DFT results

Q: What does r2SCAN+rVV10 give for MoCl3 in P-1?
A: The formation enthalpy is -1.3 eV per atom.
In the lab, MoCl3 (phase not stated) shows a formation enthalpy of -92.5 kcal/mol (298 K).

Task: estimate the r2SCAN+U result for Br2 Cr2 I7 Rb4 in Cmm2, No. 35.
Answer: formation enthalpy -1.2 eV per atom

Task: estimate the DFT (PBE) result for Hf2 Lu2 S3 Si1 in P63/mmc, No. 194 (without spin polarization).
Answer: formation enthalpy -1.3 eV per atom

Q: What does r2SCAN meta-GGA give for Sr3Pd2O7 in I4/mmm?
A: The formation enthalpy is -1.8 eV per atom.

Q: What does HSE06 hybrid DFT give for Be2 H6 Mg1 in F222, No. 22?
A: The formation enthalpy is -0.1 eV per atom.

Q: What does r2SCAN meta-GGA give for F6 Ir1 Rb1 Tc1 in F-43m, No. 216?
A: The formation enthalpy is -1.9 eV per atom.

Task: estimate the r2SCAN meta-GGA result for Ba1 Li1 Sb1 in Pnma, No. 62.
Answer: formation enthalpy -1.1 eV per atom

Task: estimate the r2SCAN meta-GGA result for Ag1 C3 N3 Rb1 in C222, No. 21.
Answer: formation enthalpy 0.3 eV per atom

Task: estimate the vdW-DF3-opt2 result for ordered Ba0.5Sr0.5F2 in R-3m, No. 166.
Answer: formation enthalpy -4.1 eV per atom

Q: What does r2SCAN meta-GGA give for Cd1 S4 Ti2 in Fd-3m, No. 227?
A: The formation enthalpy is -1.3 eV per atom.

Task: estimate the DFT (PBE) result for tetragonal Rh2MnSb.
Answer: formation enthalpy -0.3 eV per atom

Task: estimate the r2SCAN meta-GGA result for ScCrC2 in P63/mmc (no spin).
Answer: formation enthalpy -0.4 eV per atom

Task: estimate the r2SCAN meta-GGA result for Cl6 Cs1 V1 in F-43m, No. 216.
Answer: formation enthalpy -1.5 eV per atom

Task: estimate the r2SCAN meta-GGA result for Gd2Ru3Os2Ga9 in I4mm.
Answer: formation enthalpy -0.5 eV per atom

Q: What does r2SCAN meta-GGA give for In2 Sc3 Zr15 in Pm, No. 6?
A: The formation enthalpy is -0.1 eV per atom.

Task: estimate the r2SCAN meta-GGA result for Li2AlGe in Fm-3m.
Answer: formation enthalpy -0.2 eV per atom

Q: What does r2SCAN meta-GGA give for Be2 F7 Li3 in R-3, No. 148?
A: The formation enthalpy is -3.3 eV per atom.

Q: What does r2SCAN meta-GGA give for Li1 Pr1 Sn1 in F-43m, No. 216?
A: The formation enthalpy is -0.6 eV per atom.

Task: estimate the r2SCAN meta-GGA result for Au1 Cu1 Fe2 Te4 in I-42m, No. 121.
Answer: formation enthalpy -0.1 eV per atom

Q: What does r2SCAN meta-GGA give for B2 La1 Re3 in P6/mmm, No. 191?
A: The formation enthalpy is -0.1 eV per atom.

Q: What does DFT (PBE) give for Ga1 Si2 Te1 in P-3m1, No. 164?
A: The formation enthalpy is -0.2 eV per atom.

Task: estimate the r2SCAN meta-GGA result for K1 Li1 Ni1 P2 in Cmcm, No. 63.
Answer: formation enthalpy -0.6 eV per atom

Q: What does r2SCAN+rVV10 give for Br3 Rb1 Sn1 in Cmcm, No. 63?
A: The formation enthalpy is -1.3 eV per atom.

Task: estimate the DFT (PBE) result for VS in Pnma.
Answer: formation enthalpy -0.9 eV per atom
In the lab, VS (phase not stated) shows a formation enthalpy of -188 kJ/mol (298 K).